DFT results

clean Ru(0001), reaction HfCl4 → HfCl3* + Cl* at a full inhibitor layer of iodoethane (bound by EtI → C2H4* + I* + ½ H2; 2.5 per nm²), A = 1.57 nm² per cell | optB88-vdW//r2SCAN+rVV10 (remark: not checked against measurements; the inhibitors move aside, over an unknown barrier) | ΔE, separated reactants → adsorbed products -0.50 eV
wurtzite beryllium monoxide, V_O-V_O pair, in the q = 0 charge state | r²SCAN (remark: such values missed their lab check, which had only other elements) | ΔE_B(Be 1s) w.r.t. perfect bulk (initial-state approx., 1 atom, 0.9 Å from defect center) 0.27 eV | ΔE_B(Be 1s) w.r.t. perfect bulk (initial-state approx., 1 atom, 1.7 Å from defect center) 0.20 eV | ΔE_B(Be 1s) relative to the perfect crystal (initial state, mean of 2 atoms 2.1 Å from the defect centre) 0.23 eV | ΔE_B(Be 1s) relative to the perfect crystal (initial state, mean of 2 atoms 2.6 Å from the defect centre) 0.24 eV | ΔE_B(Be 1s) w.r.t. perfect bulk (initial-state approx., 1 atom, 2.8 Å from defect center) 0.23 eV
amorphous gallium zinc oxide with an atomic Ga:Zn ratio of 5:1, Ga atom (neighbours O at 1.81, 1.84 and 1.85 Å; H at 1.59 Å; nearest metal Ga at 3.06 Å; 1.59 Å from the defect) at an O vacancy holding one H (charge 0; as H on metal; the missing O was bonded to 3 Ga and 1 Zn; nearest metals Ga at 1.6 Å, Ga at 1.9 Å, Ga at 2.3 Å, Zn at 2.7 Å and Ga at 3.4 Å) | LAK on r2SCAN geometries (remark: a learned potential made the glass; this form is never the stable one in HSE06) | integrated s spin density within the atom's PAW sphere 0.026 electrons | p-projected spin density integrated over the atomic PAW sphere 0.033 electrons | on-site d spin population (PAW sphere) 0.004 electrons
clean Cu(111), reaction [C6H6N]* + Hf(OtBu)4 → OtBu* + [C6H6N]Hf(OtBu)3 (Hf(OtBu)4 = tetrakis(tert-butoxo)hafnium) at a full inhibitor layer of aniline (bound by aniline → C6H6N* + ½ H2; 5.4 per nm²), A = 1.48 nm² per cell | r2SCAN+rVV10 (remark: not checked against measurements; a surface atom is drawn up, over an unknown barrier) | ΔE, separated reactants → adsorbed products 1.54 eV | overall reaction energy, separated reactants to separated products 2.66 eV